| Crystal | Space group | Case | experiment | Method | Remark | Result |
|---|---|---|---|---|---|---|
| Ag4IClBr2 | I-4 | - | - | r2SCAN | - | conduction-band effective mass 0.25 mₑ |
| SrBaNI | P6_3mc | - | - | PBEsol | - | low-frequency dielectric constant 21.2 |
| fcc Pd | - | -1.5% biaxial strain in the (111) plane | unstrained Pd (Fm-3m): plasma energy = 6.5 eV (crystalline, Drude fit), plasma energy = 5.67 eV (from infrared Drude fit, optical), plasma energy = 6.5 eV (crystalline, Drude range up to 0.16 eV, damping 0.16 eV, optical) | TPSS | - | density of states within about 0.2 eV of the Fermi energy 2.128 states/eV per atom; avg. Fermi velocity vF 3.000 10⁵ m/s; polarization-averaged intraband plasma energy 7.499 eV; basal-plane Drude plasma energy ħω_p 7.723 eV; free-carrier plasma energy in the c direction 7.030 eV; direction-averaged ρλ 4.198 10⁻¹⁶ Ω m² |
| SrPdP | I4_1md | -1.5% uniaxial strain along [100], other dimensions held | - | PBEsol | without LO-TO splitting | highest optical phonon frequency at Γ 321 cm-1 |
| Ca4CuZn | P4/mmm | - | - | SG4 | - | formation energy -0.05 eV per atom |
| Hg3SSe2 | I-4m2 | - | - | PBEsol+D3(BJ) | - | formation energy -0.19 eV per atom |
| Ti5Mo | Cmmm | - | - | r2SCAN | - | density of states within about 0.2 eV of the Fermi energy 1.228 states/eV per atom |
| Cu2HgGeTe2SSe | Cm | +2.4% uniaxial strain along [001], other dimensions held | - | PET-MAD-S 1.6 (machine-learned potential) | without LO-TO splitting | highest optical phonon frequency at Γ 284 cm-1 |
| InGa2BSb3P | Cm | - | - | HSE06 | - | minimum optical phonon frequency ω_min at the Γ point (imaginary modes negative) 34.54 cm-1 |
| Y4Sc | I4/m | on the lattice of La4Sc | - | r2SCAN | - | mean nearest-neighbour distance 3.602 Å; ⟨dNN⟩ (Y site, 12-fold coordination) 3.646 Å |
| LaPdTe | P-6m2 | - | - | rev-vdW-DF2 | - | minimum optical phonon frequency ω_min at the Γ point (imaginary modes negative) 25.31 cm-1 |
| Zn4O3S | I-42m | at 4 GPa | - | LDA (VWN) | - | calculated E_gap 0.82 eV |
| SrAl4O7 | C2/c | +1% biaxial strain in the (001) plane | SrAl4O7 (C2/c): optical gap = 5.11 eV (powder, doped with 15% Dy3+, combustion synthesis, UV absorption) | HSE06 | - | calculated direct gap Eg,dir 5.425 eV |
| Zn3PdAg | C2/c | - | - | HSE06 | - | calculated E_gap 0.00 eV |
| AuGeAs2 | C2/m | +3% biaxial strain in the (100) plane | - | LDA | - | calculated E_gap 0.00 eV |
| NaAsS2 | C2/c | - | - | r2SCAN | - | formation energy -0.72 eV per atom |
| WMo2O8 | P-3m1 | - | - | HSE06 | doubtful: it includes the strain energy of another functional's geometry | formation energy -1.86 eV per atom |
| MgSnO3 | Cmcm | - | - | r2SCAN | - | highest Γ-point phonon frequency of the simulation cell 683.0 cm-1 |
| half-Heusler ZrPdSn | - | +2% biaxial strain in the (111) plane | - | optB88-vdW | - | calculated E_gap 0.28 eV |
| Mg3Cd3Se5Te | P3m1 | -2.4% uniaxial strain along [0001] | - | HSE06 | - | calculated direct gap Eg,dir 1.477 eV; energy difference ΔE with respect to the unstrained lattice 2.783 meV atom⁻¹; uniaxial stress (tension positive) -1.258 GPa |
| YRu2GeAs | I4mm | - | - | RPA@r2SCAN | - | formation energy -0.76 eV per atom |
| Zr2Te3SeCl4 | Cm | +4.5% shear strain between [100] and [010] | - | r2SCAN | - | calculated direct gap Eg,dir 1.037 eV |
| CsSrCO3F | P-6m2 | +1.5% biaxial strain in the (11-20) plane | - | PBEsol | without LO-TO splitting | highest optical phonon frequency at Γ 1435 cm-1 |
| Cs2FeCdC6N6 | Fm-3m | at 2 GPa | - | mBEEF | - | calculated direct gap Eg,dir 5.203 eV |